Relaxed structures from a DFT study of the gas-phase ligand exchange MoO2Cl2 + In(CH3)3 → MoO2(CH3)Cl + In(CH3)2Cl

They can include metastable forms and fragments. Learned potentials proposed many of the starting structures.

The products' complex (3 C, 2 Cl, 9 H, 1 In, 1 Mo and 2 O atoms, singlet), relaxed in ωB97X-D3(BJ):
18
pbc="F F F"
Mo -1.172 -0.281 1.54
Cl 0.161 1.774 0.401
Cl 0.042 0.42 3.331
O -2.207 -1.309 2.326
O -0.36 -1.253 0.385
In 1.273 -0.154 -0.761
C 2.958 -0.58 0.444
H 3.36 -1.582 0.236
H 2.649 -0.526 1.498
H 3.751 0.163 0.274
C -2.726 0.809 0.629
H -2.446 1.167 -0.369
H -2.849 1.684 1.294
H -3.657 0.228 0.605
C 0.427 -0.146 -2.701
H 0.761 0.74 -3.26
H -0.667 -0.106 -2.602
H 0.702 -1.047 -3.269

The reactants' complex (3 C, 2 Cl, 9 H, 1 In, 1 Mo and 2 O atoms, singlet), relaxed in ωB97X-D3(BJ):
18
pbc="F F F"
Mo -1.266 1.431 -1.932
Cl -3.081 2.709 -2.175
Cl -0.739 0.448 -3.865
O -0.012 2.373 -1.417
O -1.547 0.285 -0.75
In 0.421 -0.512 0.746
C -0.49 -2.324 1.468
H -1.37 -2.111 2.094
H -0.802 -2.971 0.633
H 0.227 -2.895 2.081
C 0.374 1.299 1.911
H 1.178 1.29 2.665
H -0.583 1.398 2.448
H 0.52 2.189 1.28
C 1.62 -0.623 -1.054
H 1.901 0.367 -1.445
H 2.553 -1.17 -0.841
H 1.096 -1.183 -1.846
